Calculated properties

Task: estimate the PBEsol result for RhCo2Ni8 in C2/m (-0.8% biaxial strain in the (010) plane).
Answer: DOS near E$_{F}$ (about ±0.4 eV) 1.339 states/eV per atom, spin polarisation near the Fermi level -52.55 %, maximum local spin moment 1.721 μ_B, E$_{strained}$ − E$_{unstrained}$ 1.385 meV atom⁻¹ and average in-plane stress (tensile positive) -2.454 GPa

Q: What does r²SCAN give for Ba2CuFeO3S in P4/nmm?
A: The DOS near E$_{F}$ (about ±0.4 eV) is 0.170 states/eV per atom, the spin polarisation near the Fermi level is -28.60 % and the maximum local spin moment is 3.982 μ_B.

Task: estimate the rVV10 result for Pd3TaTeSe7 in Pm (-1.2% uniaxial strain along [001]).
Answer: DOS near E$_{F}$ (about ±0.4 eV) 0.464 states/eV per atom, E$_{strained}$ − E$_{unstrained}$ 0.537 meV atom⁻¹ and uniaxial stress (tension positive) -0.662 GPa

Task: estimate the WC result for In$_{5}$AuSb$_{6}$ in C222.
Answer: DOS near E$_{F}$ (about ±0.4 eV) 0.389 states/eV per atom